r2SCAN+rVV10 run on MeSO3H adsorbed on β-Si3N4(0001) with 6.0 NH2 and 6.0 NH per nm², coverage 0.67 per nm², intact (remark: at best metastable, as a reacted form is lower in r2SCAN+rVV10) finished: net Bader charge on the adsorbate = -0.03 e, vacuum level shift on adsorption = -0.07 eV
rev-vdW-DF2 run on adsorbed MoHOF3 on Mo(110) (remark: some starts fell apart, so it may be short-lived) finished: net Bader charge on the adsorbate = -1.87 e, work function change on adsorption (one adsorbate per 1.12 nm²) = 0.42 eV, highest harmonic wavenumber of the adsorbate = 1274 cm-1